Computed values

Within ωB97M-V/SMD//B3LYP-D4, the third intermediate in the aqueous cleavage of the Si-O bond of SiF3-OTi(OH)3 (a cluster model of a silicate of Ti) by OH⁻ (3 further explicit waters, etchant at 1 mol/L, associative path; at this point: adduct) is found to have a Si–O(leaving group) Wiberg bond index of 0.49, an IAO atomic charge at the Si centre of 1.92 e and an IAO charge on the leaving O of -0.73 e. Ir65Ti35 in the amorphous state (liquid-quenched, without atomic vibrations) was studied in r²SCAN + Kubo-Greenwood on PBEsol geometries (remark: this method missed its lab check on glasses; a learned potential made the glass), where its residual resistivity equals 168 μΩ cm. La- and Ta-codoped o-Hf0.5Zr0.5O2 (Pca2₁), La at 6.25% and Ta at 6.25% of the cation sublattice ((001) layer, 0% biaxial strain, one quasi-random Hf14Zr14La2Ta2O64 structure, lowest polarization-inversion path found with no constraint on the path, 32 formula units) was studied in r²SCAN+rVV10, where its transition-state volume per cation equals 34.13 Å3 and its calculated E_g (at the transition state) equals 4.32 eV. Ge–Si bond oxidation in GeH(OH)2-SiH3 (SiGe cluster model) by aqueous H2SO5 (+3 explicit H2O, [preassociated etchant] = 1 M, stepwise oxidation) was studied in PBE0-D3(BJ)/SMD//B3LYP-D4 (remark: this method missed its lab check), where its G_rel of the product complex (25 °C, reference: infinitely separated reactants) equals -441.2 kJ/mol. Within LAK with a full core hole on r²SCAN geometries, an O atom (neighbours In at 2.00 Å (which has 4 O), In at 2.03 Å (5 O), In at 2.19 Å (5 O); 3.04 Å from the defect) at an O vacancy (charge +2; the missing O was bonded to 1 In and 2 Zn; nearest metals In at 2.4 Å, Zn at 2.4 Å, Zn at 2.7 Å, In at 3.6 Å and In at 3.7 Å) in amorphous indium-zinc oxide (5:1 In:Zn) (remark: such values missed their lab check; a learned potential made the glass) is found to have an O K-edge XAS onset shift vs. the same atom in the defect-free structure of -0.97 eV and a shift of the intensity-weighted mean energy of the O K-edge absorption vs. the same atom with the defect absent of -0.16 eV. Within r²SCAN on r²SCAN+rVV10 geometries, a Br atom (bonded to H, and to Hf of the surface) of intact adsorbed HBr on fluorinated (001)-oriented m-HfO2 slab with 7.6 bridge-bonded F atoms per nm² (θ = 0.95 nm⁻²) (remark: one of several forms of this termination; the surface is metastable, as it has a lower form; at best metastable, as a reacted form is lower) is found to have a net Bader charge of the bromine atom in the ground state of -0.15 e, a final-state Bader charge of Br, including the core-hole charge of 0.39 e and a Bader electrons gained by the adsorbate upon core-hole creation (overestimates the charge transfer) of 0.16. An O atom (bonded to 2 In and 1 Ga; 2.52 Å from the defect) at an O vacancy (charge +2; the missing O was bonded to 3 In and 1 Ga; nearest metals In at 2.1 Å, In at 2.2 Å, In at 2.6 Å, Ga at 2.6 Å and In at 3.6 Å) in amorphous indium-gallium oxide (3:1 In:Ga) was studied in HSE06 on r²SCAN geometries (remark: such values missed their lab check; a learned potential made the glass), where its ¹⁷O quadrupole coupling C_Q (eQV_zz/h) equals 6.22 MHz. An In atom (with a share of the trapped electrons; neighbours O at 2.10, 2.17, 2.20, 2.24 and 2.32 Å; nearest metal In at 2.86 Å; 1.98 Å from the defect) at an O vacancy with one H 2.6 Å away (charge -1; as H on metal; the missing O was bonded to 2 In and 2 Zn; the metals nearest to the vacant site are In at 1.6 Å, In at 2.0 Å, Zn at 2.2 Å, Zn at 2.3 Å and Ga at 3.4 Å) in low-density amorphous structure of InGaZnO4 at 5.24 grams per cubic centimetre was studied in HSE06 ΔSCF on r²SCAN geometries (remark: not checked against measurements; a learned potential made the glass; metals trap two of the electrons, and in HSE06 such forms are almost never as stable as charge +1; without the cell's charged background, about 0.2 eV higher per unit of positive charge), where its core-electron binding energy shift ΔCEBE of In 3d from the In mean in the defect-free film equals -0.78 eV. Within HSE06 on r²SCAN geometries, substitutional Mo on the Si site at the 90° Shockley partial dislocation in Si [Fd-3m] (Burgers vector 1/6⟨112⟩, line along ⟨110⟩, glide plane (111), core structure: glide set, with the double-period reconstruction, one defect per 15.4 Å of line) (remark: the same calculation in r2SCAN missed its lab check) is found to have a defect–dislocation binding energy at E_F = E_V + 0.09 eV, positive for attraction of 0.68 eV and a defect–dislocation binding energy at E_F = E_V + 0.97 eV, positive for attraction of 1.21 eV. The reaction O-H* + O-Sn(OMe)3* → (O)2Sn(OMe)2* + MeOH (later ligand exchange; following O-H* + Sn(OMe)4 → O-Sn(OMe)3* + MeOH; the grafted Sn is bonded to one O and one OH of the surface) on OH-terminated amorphous SiO2 (4.1 OH nm⁻²) (cell area 1.45 nm²) was studied in HSE06-D3(BJ)//r²SCAN+rVV10 with a CCSD(T) cluster correction (remark: r2SCAN+rVV10 missed its lab check on barriers; one patch of a glass that a learned potential made), where its activation energy equals 0.67 eV, its reverse barrier height measured from the adsorbed product state equals 0.74 eV and its largest energy rise from any state to any later state along the reaction coordinate, including product desorption equals 0.79 eV. Within harmonic transition-state theory on RPBE//rev-vdW-DF2, the reaction Cu(hfac)(vtms)* → Cu(CF3C(O)CC(CF3)O)(vtms)* + H* on Al-terminated θ-CuAl2(001) precovered with 1.6 CH3CH(CH2)CH3 per nm² (1.83 nm² cell, hfac: hexafluoroacetylacetonate, vtms: vinyltrimethylsilane, SiC5H12) (remark: the layer has a lower arrangement that the search missed; may be too fast, as any rise to the separated fragments isn't counted) is found to have a log10 k_fwd (s⁻¹) at 200 °C of -13.2, a log10 k_fwd (s⁻¹) at 300 °C of -8.5, a log10 k_fwd (s⁻¹) at 400 °C of -5.2 and a decadic logarithm of the reactive sticking coefficient at 300 °C in the absence of blocking by the layer of -19.5. the first transition state in the aqueous cleavage of the Si-Si bond of Si(SiH3)(OH)2-SiH3 (a cluster model of silicon) by OH⁻ (1 further explicit water, etchant at 1 mol/L, associative path; at this point: Si-O forms and 2 H transfers) was studied in B3LYP-D4/C-PCM, where its distance between the central Si and the leaving Si equals 2.350 Å, its magnitude of the imaginary vibrational frequency equals 187 cm-1, its forming Si–O bond distance equals 2.714 Å and its forming bond–leaving group bond angle equals 74 °.